Calculated properties

According to PBE, rock salt lithium hydride has a ΔH_f of -0.42 eV/atom. Measurements on LiH (Fm-3m) find a formation enthalpy of -21.67 kcal/mol (NaCl type).

According to LDA, a (001)-oriented slab of Mg₂ZnO₃ (approximately 9 Å thick, {110} in cubic notation, with copper replacing the outermost magnesium) has a density of states within about 0.2 eV of the Fermi energy of 0.656 states/eV per atom.

According to SevenNet-l3i5 (machine-learned potential), an oxygen atom occupying a nitrogen lattice site (O_N) (next to 5 Hf and 1 Zr) in ordered Hf₀.₅Zr₀.₅N (P4/nmm) (1 out of 16) has a ΔE_sub of -1.15 eV.

According to PET-OMat-S (machine-learned potential), ordered In₀.₈Ga₀.₂Bi (I-4m2) has a cell volume per atom of 39.0 Å³/atom.

According to PET-OMAD-S (machine-learned potential), InGa₃Al₂P₆ (P1) has a cell volume per atom of 21.0 Å³/atom.

According to r²SCAN, a neutral S vacancy in GeSSe (P-3m1) (54-atom cell) has a density of states within about 0.4 eV of the Fermi energy of 0.204 states/eV per atom.

According to PBE, Sc₃YAl₂N₆ (C2) has an avg. distance from Y to its 6 NNs of 2.351 Å and an avg. distance from Al to its 6 NNs of 2.202 Å.

According to PBEsol, the (010) surface of Ge7C (Cm) (3.8 Å film) has a nearest-neighbor distance averaged over all atoms of 2.160 Å, a film thickness t from the outermost nuclear positions of 3.380 Å and a smallest interatomic separation of 1.880 Å.